crystal; space group; system; theory; remark; result
Hf2AlN MAX phase; -; -; r²SCAN; -; "modulus of elasticity in shear 121 GPa; Young modulus 291 GPa"
CaVO2; R-3m; -; r²SCAN; -; bulk modulus B 151 GPa
MgCdZn2Se4; I-42m; Ag interstitial defect (Ag_{i}); a hydrogen-like model (on r2SCAN+rVV10's band mass); a hydrogen-like estimate; "donor CTL below the CB minimum 0.03 eV; ionization energy of the deepest defect level, measured from the nearer band edge 0.03 eV"
V2Rh5Si; P4/mmm; -; r²SCAN; the magnetic order is undecided; "largest site-resolved magnetic moment 0.38 μB; saturation magnetisation μ_0M_s 0.05 T; Fermi-level spin polarization magnitude 8 %; energy of the lowest non-ferromagnetic order relative to the ferromagnetic state 1 meV per magnetic atom"